## CoSc₃N in Pm-3m, No. 221
DFT (r2SCAN) results
lowest zone-centre optic mode frequency (negative when imaginary): 131.1 1/cm